Calculated properties

According to r²SCAN, ordered HgAs1.5P0.5 in Pc, no. 7 (remark: doubtful) has a mean clamped-ion dielectric constant of 14.09 and an orientationally averaged refractive index in the long-wavelength limit of 3.754. According to PET-MAD-S 1.6 (machine-learned potential), ordered Sn0.1Ge0.3Si0.6 in I-4m2, no. 119 has a mean atomic volume of 22.2 Å³/atom. At the PET-OMat-S (machine-learned potential) level, Mg2Zr2Al in I4/mmm shows a mean atomic volume of 21.2 Å³/atom. According to DD-RSH-CAM, AcCuOTe in P4/nmm, no. 129 (+1% biaxial strain in the (001) plane) has a calculated band gap of 2.64 eV. According to rVV10, Hf2SnS6 in P-3m1, no. 164 (at 1.5 GPa) has a calculated band gap of 0.77 eV. According to GGA-PBEsol, Lu2AuZn in Pm, no. 6 has a calculated band gap of 0.00 eV. At the WC level, Li4NCl in R-3m, no. 166 (-1% biaxial strain in the (0001) plane) shows a calculated direct band gap of 1.957 eV. At the r²SCAN level, TiGaB in P-6m2, no. 187 (+1% biaxial strain in the (0001) plane, other dimensions held) (remark: without LO-TO splitting) shows a highest optical phonon frequency at Γ of 609 cm^-1. At the r²SCAN level, MgLa2Y in I-4m2, no. 119 shows an a of 5.028 angstrom, a lattice parameter c of 10.30 angstrom, a calculated density of 4.987 g/cm³ and a nearest-neighbor distance averaged over all atoms of 3.556 angstrom. At the GGA-PBEsol level, HfNbNi in Ima2, no. 46 shows a ρ(300 K) of 55.8 μΩ·cm. At the MACE-MPA-0 (machine-learned potential) level, Ba2AgAs in Fm-3m shows a mean atomic volume of 34.0 Å³/atom. According to evGW0@PBEsol, Ga6NP5 in Pmm2, no. 25 has a calculated direct band gap of 0.963 eV. Measurements on ZnTe (F-43m) find a band gap of 2.25 eV (zinc blende). According to DD-RSH-CAM, ZnTe has a calculated band gap of 2.41 eV. According to PET-OMAD-S (machine-learned potential), CaPtWO6 in P312 has a compression modulus of 102 GPa. According to GFN1-xTB (tight binding), Ga3Al2As4Sb in R3m has a lowest zone-center optical phonon frequency (negative if imaginary) of 22.29 cm^-1. According to r²SCAN, IrSiTe in P21/c, no. 14 (remark: without LO-TO splitting) has a highest optical phonon frequency at Γ of 476 cm^-1. At the SevenNet-l3i5 (machine-learned potential) level, PdGeTe in F-43m, no. 216 shows a ΔE_f of -0.24 eV atom⁻¹. According to vdW-DF-cx, V2NiCu in P4/mmm, no. 123 (remark: doubtful: it includes the strain energy of another functional's geometry) has a ΔE_f of -0.04 eV atom⁻¹. According to HSE06, ordered In0.25Ga0.75As0.5P0.5 in Amm2, no. 38 has a calculated direct band gap of 1.254 eV. At the r²SCAN level, AgY2Sc in P4/mmm (on the lattice of MgY2Sc) shows a basal-plane ρλ of 11.88 10⁻¹⁶ Ω m² and a ρλ product along [001] of 17.09 10⁻¹⁶ Ω m². According to HSE06, Rb2LaBiS4 in P2/m, no. 10 has an electron band mass of 0.40 mₑ. At the GGA-PBEsol level, Ca4MgSe5 in R-3m, no. 166 shows a ΔE_f of -1.88 eV atom⁻¹. According to PET-OMAD-S (machine-learned potential), Cd3Zn3S2Te4 in Cm (+1.5% biaxial strain in the (001) plane) has an E_strained − E_unstrained of 3.443 meV per atom and an average in-plane normal stress (+ tensile, − compressive) of 1.280 GPa. At the SevenNet-0 (machine-learned potential) level, Ta5MoCN5 in P3m1, no. 156 shows a ΔE_f of -0.75 eV atom⁻¹. At the HSE06 level, vacancy-ordered double perovskite Rb2HfCl6 shows a calculated direct band gap of 5.556 eV. At the MACE-MPA-0 (machine-learned potential) level, HgYOSe in C2, no. 5 (remark: doubtful) shows a compression modulus of 31 GPa. According to PET-OMAD-S (machine-learned potential), Ta2Co in I4/mcm, no. 140 (-2% biaxial strain in the (001) plane) (remark: without LO-TO splitting) has a highest optical phonon frequency at Γ of 287 cm^-1. According to HSE06, AgLaO2 in P63/mmc, no. 194 has a calculated direct band gap of 3.240 eV. At the GGA-PBEsol level, CaMgS2 in P4/mmm, no. 123 shows a mean atomic volume of 20.1 Å³/atom. According to MACE-MPA-0 (machine-learned potential), ordered Ba0.5Ca0.5Te in R3m, no. 160 has a mean atomic volume of 38.8 Å³/atom. At the r²SCAN level, CuTlO2 in R-3m, no. 166 shows an average DOS within approximately ±0.2 eV of the Fermi level of 0.497 states/eV per atom and an average v_F of 1.493 10⁵ m/s. According to r²SCAN, Zn4AsPN6 in Cm (+1% biaxial strain in the (010) plane) has a distance from P to its farthest first-shell neighbor of 1.727 angstrom and an ε_zz (z normal to the (010) plane) of -0.672 %.